When a vacuum-separated HfO₂ (110) slab containing 5 cation planes and constructed from the tetragonal structure (space group P42/nmc) (Miller indices referred to a 3.6 × 3.6 × 5.2 Å cell, clean surface, symmetry-constrained) is calculated with r2SCAN+rVV10 (remark: not checked against measurements), the energy of the crystal that it was cut from relative to the bulk monoclinic (P21/c) phase is 127.8 meV per cation.

We ran one-shot HSE06 on r2SCAN+rVV10 orbitals and geometries on a vacuum-separated Hf₀.₅Zr₀.₅O₂ (101) slab containing 2 cation planes and constructed from the tetragonal structure (space group P42/nmc) (indexed on a 3.6 × 3.6 × 5.2 Å cell, Hf and Zr in alternate planes, in-plane lattice relaxed, with areas as cut, bare) (remark: not checked against measurements) and found that its energy of the crystal that it was cut from relative to the bulk monoclinic (P21/c) phase is 125.9 meV per cation.

When a polar o-phase (Pca21) ZrO₂ (011) film with 8 layers of metal ions and vacuum on both sides (polar axis ∥ c, double-sided H₂O adsorption at 4 per 38 Å² per face) is calculated with r2SCAN on r2SCAN+rVV10 geometries (remark: not checked against measurements), the energy of the crystal that it was cut from relative to the bulk monoclinic (P21/c) phase is 50.0 meV per cation.